ZB Al0.83Sc0.17N with O at 6.25% of the anion sites and charge-balancing vacancies at 2.08% of the cation sites, stress-free, one quasi-random Al39Sc8N45O3 cell by r²SCAN+rVV10 -> effective coordination number of O 2.7, mean bond length of O 1.852 Å
O-deficient, Ca-doped monoclinic Hf0.25Zr0.75O2 (P21/c), 3.12% of cation sites holding Ca and 1.56% of O sites empty for charge neutrality, stress-free, one quasi-random Zr24Hf7CaO63 cell by r²SCAN+rVV10 -> effective coordination number of O 3.4, mean bond length of O 2.139 Å
O-deficient, Er-doped monoclinic Hf0.5Zr0.5O2 (P21/c), 6.25% of cation sites holding Er and 1.56% of O sites empty for charge neutrality, clamped to the polar phase's (001) plane at +2% biaxial strain, in its own lowest orientation, one quasi-random Hf15Zr15Er2O63 cell by r²SCAN+rVV10 -> effective coordination number of O 3.4, mean bond length of O 2.136 Å
polar orthorhombic (Pca21) Hf0.5Zr0.5O2 with Mg on 3.12% of the cation sites and compensating vacancies on 1.56% of the O sites, (111) film at +2% biaxial strain, one quasi-random Zr16Hf15MgO63 cell by r²SCAN+rVV10 -> effective coordination number of O 3.4, mean bond length of O 2.144 Å
Ca,Ta co-doped antipolar orthorhombic Pbca ZrO2 with 3.12% Ca and 6.25% Ta on the cation sites, stress-free, one quasi-random Zr29Ta2CaO64 cell by r²SCAN+rVV10 -> effective coordination number of O 3.4, mean bond length of O 2.140 Å
antipolar Pbca-Hf0.5Zr0.5O2 with 6.25% of the host cations replaced by silicon, clamped to the polar phase's (001) plane at -3% biaxial strain, in its own lowest orientation, one quasi-random Hf15Zr15Si2O64 cell by r²SCAN+rVV10 -> effective coordination number of O 3.2, mean bond length of O 2.088 Å
rock salt-type ZnO:Li,In (8.33% Li, 8.33% In, relative to all cations), stress-free, one quasi-random Zn40Li4In4O48 cell by r²SCAN+rVV10 -> effective coordination number of O 5.9, mean bond length of O 2.135 Å
polar orthorhombic (Pca21) Hf0.5Zr0.5O2 with Gd on 18.8% of the cation sites and compensating vacancies on 4.69% of the O sites, stress-free, one quasi-random Hf13Zr13Gd6O61 cell by r²SCAN+rVV10 (remark: the polar phase is strongly distorted; a more distorted form of the stress-free polar phase is lower) -> effective coordination number of O 3.3, mean bond length of O 2.151 Å
O-deficient, Y-doped monoclinic Hf0.5Zr0.5O2 (P21/c), 6.25% of cation sites holding Y and 1.56% of O sites empty for charge neutrality, clamped to the polar phase's (001) plane at +2% biaxial strain, in its own lowest orientation, one quasi-random Hf15Zr15Y2O63 cell by r²SCAN+rVV10 -> effective coordination number of O 3.4, mean bond length of O 2.136 Å
Ge-alloyed polar Pca2₁ Hf0.5Zr0.5O2 with Ge on 6.25% of cation sites, (001) film at 0% biaxial strain, one quasi-random Hf15Zr15Ge2O64 cell by r²SCAN+rVV10 -> effective coordination number of O 3.2, mean bond length of O 2.110 Å
polar orthorhombic (Pca21) Hf0.5Zr0.5O2 with Ce on 6.25% of the cation sites, (111) film at +2% biaxial strain, one quasi-random Hf15Zr15Ce2O64 cell by r²SCAN+rVV10 -> effective coordination number of O 3.3, mean bond length of O 2.156 Å
monoclinic (P21/c) Hf0.5Zr0.5O2 with Ba on 3.12% of the cation sites and compensating vacancies on 1.56% of the O sites, clamped to the polar phase's (111) plane at +1% biaxial strain, in its own lowest orientation, one quasi-random Zr16Hf15BaO63 cell by r²SCAN+rVV10 -> effective coordination number of O 3.3, mean bond length of O 2.123 Å
antipolar orthorhombic (Pbca) ZrO2 with La on 12.5% of the cation sites, Ce on 6.25% of the cation sites and compensating vacancies on 3.12% of the O sites, stress-free, one quasi-random Zr26La4Ce2O62 cell by r²SCAN+rVV10 (remark: the antipolar phase is strongly distorted) -> effective coordination number of O 3.3, mean bond length of O 2.174 Å
ZB Al0.83Sc0.17N with O at 12.5% of the anion sites and charge-balancing vacancies at 4.17% of the cation sites, stress-free, one quasi-random Al38Sc8N42O6 cell by r²SCAN+rVV10 -> effective coordination number of O 2.7, mean bond length of O 1.848 Å
charge-compensated Ca-doped tetragonal Hf0.5Zr0.5O2 (P42/nmc) with Ca on 6.25% of cation sites and vacancies on 3.12% of O sites, clamped to the polar phase's (001) plane at -2% biaxial strain, in its own lowest orientation, one quasi-random Hf15Zr15Ca2O62 cell by r²SCAN+rVV10 (remark: the tetragonal cell is distorted, and is tetragonal only on average) -> effective coordination number of O 3.5, mean bond length of O 2.140 Å
Li/Sc co-substituted ZnO in the layered hexagonal phase, kept flat, with cation-site fractions of 25% and 25%, respectively, stress-free, one quasi-random Zn24Li12Sc12O48 cell by r²SCAN+rVV10 -> effective coordination number of O 4.4, mean bond length of O 2.036 Å